DFT results

MoNi8 (I4/mmm, no. 139), (100) surface, 3.7 Å thick by EAM (force field) => surface formation energy 2.0 J m⁻²
AgNCO (Cmcm, no. 63), point defect Ti_Ag, x_Ti = 8.33% by rVV10 (remark: doubtful: the moment doesn't fit the electron count, so bands are partly filled on this k-mesh) => total spin moment per cell 1.444 μB, largest on-site spin moment 0.970 μB
SrGaAlSe4 (P4/nbm, no. 125), (100) surface, 7.7 Å thick by GGA-PBEsol => surface formation energy 0.3 J m⁻²
LaPdGaAl2 (Imm2) by GGA-PBEsol => compression modulus 92 GPa